Calculated properties

Q: What does r2SCAN0 give for FrK$_2$AgAu$_2$As$_2$ in C2/m, #12?
A: The calculated band gap E$_g$ is 2.16 eV.

Q: What does LDA give for Zr$_2$O in P$\bar{3}$m1, #164?
A: The calculated band gap E$_g$ is 0.00 eV.

Q: What does HSE give for CsPb2F5 in I4/mmm?
A: The calculated band gap E$_g$ is 4.82 eV.

Q: What does HSE give for Au$_9$Li$_2$Cu in Cmmm, #65?
A: The calculated band gap E$_g$ is 0.00 eV.